Simulation summary

Within DFT (LDA), rock-salt MgO with 2 Y for Mg and 1 Mg vacancy in 16 formula units (lowest arrangement found, stress-free, space group C2, pseudocubic axes a ≤ b ≤ c, single domain at 0 K and fixed strain) (remark: not checked against measurements; r2SCAN+rVV10 misses the rise in permittivity seen in real (Be,Mg)O films) is found to have a permittivity between fields of ±1 MV/cm (along c) of 13.5, a polarization induced by 1 MV/cm (along c, in the stiffer sense) of 1.11 μC/cm², an energy density stored at 1 MV/cm (along c, in the stiffer sense) of 0.55 J/cm³, a polarization induced by 1 MV/cm (along c, in the softer sense) of 1.11 μC/cm² and an energy density stored at 1 MV/cm (along c, in the softer sense) of 0.56 J/cm³.